Simulation summary

r2SCAN+rVV10 run on SF6 on fluorinated r-TiO2(110) with terminal and bridging F densities of 5.2 and 5.2 nm⁻², coverage 0.87 per nm², intact (remark: the surface is metastable, as it has a lower form) finished: net Bader charge on the adsorbate = 0.00 e, vacuum level shift on adsorption = -0.09 eV
optB88-vdW//rev-vdW-DF2 run on the reaction WCl6(g) + 7 SiHCl3(g) → WSi2(s) + 5 SiCl4(g) + 7 HCl(g) (remark: this method missed its lab check, putting depositions too far uphill) finished: electronic reaction energy = 1.94 eV, reaction free energy with each gas at 1 bar (200 °C) = -0.29 eV, reaction free energy with each gas at 1 bar (300 °C) = -0.72 eV, reaction free energy with each gas at 1 bar (400 °C) = -1.16 eV
r2SCAN + transition-state theory run on H interstitial in amorphous In-Ga-Zn-O (In:Ga:Zn = 1:3:2), 168-atom sample no. 7 (remark: a learned potential made the glass; the activation energy is too high, to judge by measurements) finished: activation energy of the defect's diffusivity (charge +1, 100 to 400 °C) = 1.06 eV, log10 of the diffusivity's Arrhenius prefactor in cm²/s (charge +1, 100 to 400 °C) = -1.7
PW6B95-D3(BJ)//ωB97X-D3(BJ) run on gas-phase protolysis IrCp(CO)2 + HCOOH → Ir(HCOO)(CO)2 + CpH (remark: the same calculation in ωB97M-V missed its lab check on transition metals' reaction enthalpies) finished: reaction enthalpy at 298 K = 68.1 kJ/mol
DD-RSH-CAM run on HfZrO4 (P21), C on Zr's site, an ordered alloy (remark: a charge may not be stable; the carriers may be the host's own) finished: transition level above valence band (-3/-4) = 5.96 eV, transition level below conduction band (-3/-4) = 0.78 eV
PBEsol run on β-Si3N4(0001) with 6.0 NH2/nm² and 6.0 NH/nm², band of the scissor of NH2 bonded to Si (3 modes per cell) at the reacting site after the step N-H* + SiMe3(NMe2) → N-SiMe2(NMe2)* + CH4, 1.5 nm² cell (remark: not checked against measurements; the product may have lower forms; rough, from few k-points) finished: infrared intensity (per cell, summed over both in-plane directions) = 23 km/mol
transition-state theory on r2SCAN+rVV10 run on TiN(100) (clean surface), reaction Ru(dmbd)(CO)3 → Ru(CO)3* + dmbd* (Ru(dmbd)(CO)3 = tricarbonyl(2,3-dimethylbutadiene)ruthenium) at a full inhibitor layer of butylphosphonic acid (bound by BuPO3H2 → PC4H10O3* + ½ H2; 5.6 per nm²), less one molecule per cell,, 1.78 nm² cell, gas at 10 Pa (remark: not checked against measurements; a surface atom is drawn up, over an unknown barrier; from a constrained structure, not a true saddle; its electronic state is in doubt; the top may be a constrained point on the way into the layer; with estimated vibrations) finished: log10 of the prefactor of the reaction from the adsorbed state in s⁻¹ (250 °C) = 11.8, log10 of the rate constant of the reaction from the adsorbed state in s⁻¹ (250 °C) = -65.8
r2SCAN+rVV10 run on gaseous (dimethylamino)trimethylsilane (SiMe3(NMe2)), N atom (bonded to 2 C and Si), isolated molecule finished: bond length N-C = 1.45 Å, bond length N-Si = 1.73 Å